First-principles data

compound  space group  case  functional  result
TaNi4P2  P42/mnm  -  MACE-MPA-0 (machine-learned potential)  compression modulus 196 GPa
MgHfZrPd  P4mm  -  PET-OMAD-S (machine-learned potential)  formation energy from the elements -0.4 eV per atom
Ru5Rh3Pt2  P3m1  -  r²SCAN  cell parameter a 2.718 angstrom; unit-cell edge length c 21.82 angstrom
VZrCN  R-3m  (11-20) surface, 7.7 Å film  HSE06  calculated E_gap 0.0 eV
ZrSiO4  I41/amd  H substituting for O, 1 in 24  WC  cell spin magnetic moment 1 Bohr magnetons; maximum spin magnetic moment on a single atom 0.354 Bohr magnetons
PtNiCu2  I-4m2  Co substituting for Cu (site 1 of 2), 10% Co  GGA-PBEsol  cell parameter a 3.659 angstrom; unit-cell edge length c 7.210 angstrom; mean distance between the dopant and its 12 nearest neighbours 2.565 angstrom; relative change in mean atomic volume -0.248 %
WNi3  P63/mmc  -  PBEsol+DMFT  largest long-lived d-shell local moment in the paramagnetic state 0.065 Bohr magnetons; maximum instantaneous local moment of a d shell 1.056 Bohr magnetons; m*/m_band 1.197
CuO2Br  R-3m  (11-20) surface, 7.9 Å film  HSE06  DOS near EF (about ±0.2 eV) 0.199 states/eV per atom; spin polarisation near the Fermi level 7.34 %; maximum spin magnetic moment on a single atom 0.940 Bohr magnetons